Calculated properties

When one Fe atom on a free-standing trigonal-prismatic (1H) MoS₂ monolayer missing two adjacent S atoms from its upper face (adsorbed from below) is calculated with r²SCAN+rVV10, the Bader charge of Fe is 0.81 e, the Hirshfeld moment of Fe is 2.84 μB, the net spin moment is 2 μB, the shortest Fe-S distance is 2.20 Å and the shortest Fe-Mo distance is 2.59 Å.

We ran r²SCAN+rVV10 on Fe adatom on free-standing 1L 1H-WS₂ with a WS6 nanopore (one W and all six S bonded to it absent) (at the relaxed adatom position) and found that its Bader charge of Fe is 0.38 e, its Hirshfeld moment of Fe is 3.48 μB, its net spin moment is 2 μB and its shortest Fe-W distance is 2.98 Å.

We ran r²SCAN (VASP) on Fe on Ga's site at the intrinsic stacking fault on (111) in GaAs in F-43m (charge 0) and found that its Bader charge of Fe (on the site nearest the fault plane) is 0.8 e, its shortest Fe-As distance (on the site nearest the fault plane) is 2.426 Å, its displacement of Fe off its site (on the site nearest the fault plane) is 0.00 Å, its Bader charge of Fe (far from the fault) is 0.8 e, its shortest Fe-As distance (far from the fault) is 2.426 Å and its displacement of Fe off its site (far from the fault) is 0.01 Å.

We ran rev-vdW-DF2 on lone iron atom on a free-standing one-layer 1H-TaS₂ membrane with one missing S atom in the top face (adatom arriving from the upper side, at its relaxed position) and found that its Bader charge of Fe is 0.20 e, its Hirshfeld moment of Fe is 2.84 μB, its net spin moment is 3.1 μB, its shortest Fe-S distance is 2.35 Å and its shortest Fe-Ta distance is 2.56 Å.

We ran r²SCAN on Fe on In's site at the I2 stacking fault on (0001) in InN in P63mc (charge 0) and found that its Bader charge of Fe (on the site nearest the fault plane) is 1.52 e, its distance from Fe to its nearest atom (on the site nearest the fault plane) is 2.002 Å, its Bader charge of Fe (far from the fault) is 1.54 e, its distance from Fe to its nearest atom (far from the fault) is 1.992 Å and its relaxation volume (far from the fault) is -8.5 Å³.

We ran r²SCAN+rVV10 on single Fe atom on unsupported 1H-phase MoTe₂ monolayer with one Mo atom removed (at the relaxed adatom position) and found that its Bader charge of Fe is 0.44 e, its Hirshfeld moment of Fe is 2.25 μB, its net spin moment is 2 μB and its shortest Fe-Te distance is 2.60 Å.